Calculated properties

[RPBE] interstitial C at the metastable form of the Σ5 (310)[001] symmetric tilt grain boundary in θ-CuAl2, solute coverage of one atom per 0.91 nm² (remark: not checked against measurements; a lower structure may exist): ΔW_sep per solute atom (Rice-Wang), solute at the most stable site of either fracture surface, negative for embrittlement = -0.02 eV
[r2SCAN] P substituting for Ir at the Σ3 (111)[1-10] symmetric tilt grain boundary in CsCl-type IrAl, one solute atom per 0.62 nm² (remark: not checked against measurements; the fracture surfaces are metastable): ΔW_sep per solute atom (Rice-Wang), solute at the most stable site of either fracture surface, negative for embrittlement = -2.76 eV, change in ideal work of separation per area, solute in its most stable free-surface site on either side = -0.71 J/m², free surface segregation energy E_seg (bulk IrAl substitutional reference, solute in its lowest-energy site on either fracture surface, exothermic negative) = -4.78 eV
[r2SCAN] Ni at the Σ7 [-111] symmetric tilt boundary with a (321) boundary plane in bcc W, solute coverage of one atom per 0.94 nm² (remark: only its sign was checked against measurements): ΔW_sep per solute atom (Rice-Wang), solute at the most stable site of either fracture surface, negative for embrittlement = -0.22 eV, change in ideal work of separation per area, solute in its most stable free-surface site on either side = -0.04 J/m²
[PBEsol] interstitial O at the coincidence interface of Al3Sc(111) with O-terminated α-quartz SiO2(0001), solute coverage 1 atom per 0.87 nm², 3:4 coincidence cell, 30° rotation, SiO2 strained 1.7% and 1.7% (remark: the same calculation in r2SCAN missed its lab check; an idealized interface, with no sites tried inside the SiO2; the partner has distorted; a lower structure may exist; the conductor would break within itself first; the fracture surfaces are metastable; the bare oxygen-rich face may have a lower form): change in ideal work of separation per segregant atom, Rice-Wang thermodynamic model, segregant on the Al3Sc fracture surface (negative if embrittling) = 0.47 eV
[RPBE] Ti at the Σ11 (332)[1-10] symmetric tilt grain boundary in bcc Mo, solute coverage of one atom per 0.93 nm² (remark: only its sign in r2SCAN was checked against measurements): ΔW_sep per solute atom (Rice-Wang), solute at the most stable site of either fracture surface, negative for embrittlement = -0.22 eV
[r2SCAN] hcp Ru Σ13 (31-40)[0001] symmetric tilt grain boundary containing Zn, solute coverage of one atom per 0.83 nm² (remark: only its sign was checked against measurements; the host has moments that may be an artifact): change in Griffith work of interfacial separation per solute atom (Rice-Wang, negative if embrittling), solute kept at the site where cleavage finds it = -0.96 eV, change in ideal work of separation per area, solute remaining where cleavage leaves it = -0.19 J/m²
[r2SCAN] interfacial Ni in the Cu(111)/N-TiN(111) coincidence interface (N-terminated TiN), solute coverage 1 atom per 0.66 nm², 4:3 coincidence cell, 30° rotation, TiN strained -2.4% and -2.4% (remark: this method missed its lab check; an idealized interface, with no sites tried inside the TiN): effect of solute on work of separation, per solute atom, Rice-Wang (positive = cohesion-enhancing, negative = embrittling), Cu-side fracture surface carrying the solute = 0.10 eV, segregation-induced change in ideal work of fracture per unit area, solute ending up on the Cu fracture surface = 0.02 J/m²
[RPBE] Ru(0001)/β-Si3N4(0001) CSL heterointerface containing W, solute coverage 1 atom per 1.58 nm², 25:3 coincidence cell, 30° rotation, Si3N4 strained 2.6% and 2.6% (remark: the same calculation in r2SCAN missed its lab check; an idealized interface, with no sites tried inside the Si3N4; includes a transfer of charge that parted faces wouldn't have): change in ideal work of separation per segregant atom, Rice-Wang thermodynamic model, segregant on the Si3N4 fracture surface (negative if embrittling) = 3.15 eV
[r2SCAN] interstitial F at the Σ9 (221)[1-10] symmetric tilt grain boundary in fluorite CoSi2, solute coverage of one atom per 1.27 nm² (remark: not checked against measurements): ΔW_sep per solute atom (Rice-Wang), solute at the most stable site of either fracture surface, negative for embrittlement = -2.92 eV, change in ideal work of separation per area, solute in its most stable free-surface site on either side = -0.37 J/m², FS segregation energy of the solute from an interstitial site in bulk CoSi2, minimum-energy site on either fracture surface (negative = bound) = -4.49 eV
[RPBE] interstitial N at the Σ3 (112)[1-10] symmetric tilt grain boundary in L12 Al3Sc, one solute atom per 1.64 nm² (remark: not checked against measurements; the cut leaves faces that lie above the crystal's plain ones): ΔW_sep per solute atom (Rice-Wang), solute at the most stable site of either fracture surface, negative for embrittlement = -0.47 eV
[PBEsol] Cl_Ni at the (111) twin boundary of MnP-type NiSi, solute coverage of one atom per 1.14 nm² (remark: not checked against measurements; the cut leaves faces that lie above the crystal's plain ones): change in Griffith work of interfacial separation per solute atom (Rice-Wang, negative if embrittling), solute kept at the site where cleavage finds it = -4.13 eV
[RPBE] Al at the coincidence interface of Cu(111) with Ta-terminated WC-type TaN(0001), one solute atom per 0.66 nm², matched at 4:3 surface cells, rotated by 30°, TaN strained by -0.6% and -0.6% (remark: the same calculation in r2SCAN missed its lab check; an idealized interface, with no sites tried inside the TaN; the conductor would break within itself first): change in ideal work of separation per segregant atom, Rice-Wang thermodynamic model, segregant on the TaN fracture surface (negative if embrittling) = 0.53 eV
[r2SCAN] carbon incorporated interstitially at the coincidence phase boundary between (111)-oriented Al3Sc and N-terminated, (111)-oriented TiN, solute coverage 1 atom per 0.87 nm², 1:4 coincidence cell, 0° rotation, TiN strained -3.4% and -3.4% (remark: this method missed its lab check; an idealized interface, with no sites tried inside the TiN; the conductor would break within itself first): change in ideal work of separation per segregant atom, Rice-Wang thermodynamic model, segregant on the Al3Sc fracture surface (negative if embrittling) = -0.76 eV, solute-induced change in the work of separation per unit area, with the solute left on the Al3Sc fracture surface = -0.14 J/m²
[RPBE] fcc Cu Σ13 (431)[-111] symmetric tilt grain boundary containing Co, solute coverage of one atom per 0.98 nm² (remark: only its sign in r2SCAN was checked against measurements): ΔW_sep per solute atom (Rice-Wang), solute at the most stable site of either fracture surface, negative for embrittlement = -0.11 eV
[RPBE] S at the Ru(0001)/TiN(111) coincidence interface with Ti-terminated TiN, solute coverage 1 atom per 1.01 nm², 16:13 coincidence cell, 13.9° rotation, TiN strained 0.3% and 0.3% (remark: the same calculation in r2SCAN missed its lab check; an idealized interface, with no sites tried inside the TiN; the conductor would break within itself first): effect of solute on work of separation, per solute atom, Rice-Wang (positive = cohesion-enhancing, negative = embrittling), Ru-side fracture surface carrying the solute = -2.81 eV
[r2SCAN] Σ5 (310)[001] symmetric tilt coincidence-site-lattice boundary in CsCl-type NiAl with Ti occupying the Ni site, solute coverage of one atom per 0.78 nm² (remark: not checked against measurements; the host has moments that may be an artifact): change in Griffith work of interfacial separation per solute atom (Rice-Wang, negative if embrittling), solute kept at the site where cleavage finds it = 0.41 eV, change in ideal work of separation per area, solute remaining where cleavage leaves it = 0.08 J/m², energy to transfer the solute from a substitutional site in bulk NiAl to the free-surface site where cleavage leaves it = -1.25 eV
[RPBE] Al substituting for Si at the (211) twin boundary in C11b WSi2, one solute atom per 0.85 nm² (remark: not checked against measurements): ΔW_sep per solute atom (Rice-Wang), solute at the most stable site of either fracture surface, negative for embrittlement = 0.60 eV
[r2SCAN] phosphorus substituted for silicon at the (131) twin boundary in C54-structured TiSi2, area per solute 0.73 nm², axis convention a < b < c (remark: not checked against measurements): ΔW_sep per solute atom (Rice-Wang), solute at the most stable site of either fracture surface, negative for embrittlement = -0.37 eV, change in ideal work of separation per area, solute in its most stable free-surface site on either side = -0.08 J/m², free surface segregation energy E_seg (bulk TiSi2 substitutional reference, solute in its lowest-energy site on either fracture surface, exothermic negative) = -0.47 eV
[PBEsol] Pt-segregated Cu(111)/Ru(0001) coincidence interface, 0.72 nm² of interface per solute atom, supercell with 13:12 surface cells, rotation angle 16.1°, in-plane strains in Ru of -2.7% and -2.7% (remark: the same calculation in r2SCAN missed its lab check; an idealized interface, with no sites tried inside the Ru; the conductor would break within itself first): effect of solute on work of separation, per solute atom, Rice-Wang (positive = cohesion-enhancing, negative = embrittling), Cu-side fracture surface carrying the solute = -0.17 eV
[r2SCAN] S at the coincidence interface of Mo(110) with O-terminated α-quartz SiO2(0001), one solute atom per 1.19 nm², matched at 17:6 surface cells, rotated by 4.7°, SiO2 strained by -0.9% and -4.3% (remark: this method missed its lab check; an idealized interface, with no sites tried inside the SiO2; the partner has distorted; the conductor would break within itself first; the fracture surfaces are metastable; the bare oxygen-rich face may have a lower form): effect of solute on work of separation, per solute atom, Rice-Wang (positive = cohesion-enhancing, negative = embrittling), Mo-side fracture surface carrying the solute = -2.28 eV, segregation-induced change in ideal work of fracture per unit area, solute ending up on the Mo fracture surface = -0.31 J/m²
[PBEsol] N at the coincidence interface of Cu(111) with bcc Ta(110), one solute atom per 0.78 nm², matched at 14:10 surface cells, rotated by 10.2°, Ta strained by 3.1% and -2.7% (remark: the same calculation in r2SCAN missed its lab check; an idealized interface, with no sites tried inside the Ta; the conductor would break within itself first): effect of solute on work of separation, per solute atom, Rice-Wang (positive = cohesion-enhancing, negative = embrittling), Cu-side fracture surface carrying the solute = 3.75 eV
[PBEsol] Al at the coincidence interface of Cu(111) with Ti(0001), one solute atom per 0.66 nm², matched at 4:3 surface cells, rotated by 30°, Ti strained by -0.6% and -0.6% (remark: the same calculation in r2SCAN missed its lab check; an idealized interface, with no sites tried inside the Ti; the conductor would break within itself first): effect of solute on work of separation, per solute atom, Rice-Wang (positive = cohesion-enhancing, negative = embrittling), Cu-side fracture surface carrying the solute = -0.20 eV
[RPBE] Ta at the coincidence interface of Mo(110) with TiN(001), one solute atom per 0.84 nm², matched at 12:10 surface cells, rotated by 26.2°, TiN strained by -1.9% and -4.1% (remark: the same calculation in r2SCAN missed its lab check; an idealized interface, with no sites tried inside the TiN; the fracture surfaces are metastable): effect of solute on work of separation, per solute atom, Rice-Wang (positive = cohesion-enhancing, negative = embrittling), Mo-side fracture surface carrying the solute = 0.04 eV
[RPBE] P at the Σ5 (001) twist boundary in face-centred cubic Ir, solute coverage of one atom per 0.74 nm² (remark: only its sign in r2SCAN was checked against measurements): change in Griffith work of interfacial separation per solute atom (Rice-Wang, negative if embrittling), solute kept at the site where cleavage finds it = -1.96 eV